Simulation summary

| Compound | Case | Functional | Remark | Result |
|---|---|---|---|---|
| the reaction IrO(acac)* → Ir(acac)* + O* on Ir(111) | acac: acetylacetonate | rev-vdW-DF2 | - | dTS(Ir-O), breaking bond 2.52 Å; transition-state imaginary-mode wavenumber with immobile slab atoms, sign dropped 166 cm-1; transition-state net Bader charge of the adsorbate -0.53 e; ZPE(TS) − ZPE(reactant state) -0.02 eV |
| the reaction MoO(OH)Cl2* → MoOCl2* + OH* on Mo(111) | - | rev-vdW-DF2 | this method puts whole depositions too far uphill | reaction energy with each species adsorbed separately -0.08 eV |